DFT results

| compound | symmetry | functional | remark | formation energy referenced to the Pm phases of Ga$_6$NP$_3$As$_2$ and Ga$_6$NSb$_3$As$_2$ [meV atom⁻¹] |
|---|---|---|---|---|
| Ga$_6$NSbP$_2$As$_2$ | Pm | r2SCAN | doubtful: the cell and its end members may not have kept one structure | 22.93 |
| Ga$_6$NSb$_2$PAs$_2$ | Pm | PBEsol | doubtful: the cell and its end members may not have kept one structure | 31.02 |